First-principles data

NaLi4NBr2 (R-3m); r2SCAN meta-GGA; ΔE_f -1.09 eV/atom
FeB-type LaCu; r2SCAN meta-GGA; mass per unit volume 6.84 g/cm^3; decomposition energy ΔE_d (compound minus competing phases) -17 meV per atom; cohesive energy (E_coh) 4.08 eV/atom; electronic density of states at the Fermi level N(E_F) 0.60 per eV per atom
LiMg2InSe4 (Pmn21); HSE06 hybrid DFT; calculated energy gap 3.11 eV
CaHgZrF6 (F-43m); r2SCAN meta-GGA; average volume per atom 18.2 A^3/atom
NaFe2O3 (Cm); r2SCAN+U; net magnetic moment μ 0.00 Bohr magnetons per atom
LuAgCu4S4 (P21/c); HSE06 hybrid DFT; average volume per atom 16.8 A^3/atom
Sr3BiI3 (R-3c); r2SCAN meta-GGA; average volume per atom 41.3 A^3/atom
ScMgSi (Pnma); r2SCAN meta-GGA; calculated energy gap 0.00 eV